Computed values

## Co2MgO3 in Imm2
DFT-PBE results
remark: not the ground state
magnetic moment: 1.00 μB/atom

## MoNi2Ba3O9 in P63/mmc
PBE+U results
magnetic moment: 0.13 μB/atom